First-principles data

InGaZnO$_4$ in a low-density amorphous state at 5.24 g/cm³, Ga atom (bonded to 4 O; 3.99 Å from the defect) at an O vacancy (charge 0; the missing O was bonded to 1 In, 1 Ga and 1 Zn; nearest metals Ga at 1.5 Å, In at 1.9 Å, Zn at 3.0 Å, Zn at 3.4 Å and Zn at 3.7 Å)
functional: LAK on r²SCAN geometries
remark: such values missed their lab check; a learned potential made the glass; the sign means little, as η is near 1
⁷¹Ga quadrupolar coupling constant C_Q: -17.8 MHz